First-principles data

compound & symmetry & method & calculated E_g [eV] \\
\hline
Rb2TlSbF6 & R3 & HSE06 hybrid DFT & 5.0 \\
RhPt6Cu2 & P4_2/mnm & r2SCAN meta-GGA & 0.0 \\
CaIn2Sn & P4/mmm & HSE06 hybrid DFT & 0.0 \\
Rb3Np3TiS8 & R-3m & HSE06 hybrid DFT & 0.3 \\
Pd5Zn2Sb & Fmm2 & r2SCAN meta-GGA & 0.0 \\
V4O7F5 & P1 & HSE06 hybrid DFT & 2.6 \\
Li2InBr3 & P-4m2 & r2SCAN+rVV10 & 3.1 \\
C12H24CaCl2N6O7 & C2 & HSE06 hybrid DFT & 5.8 \\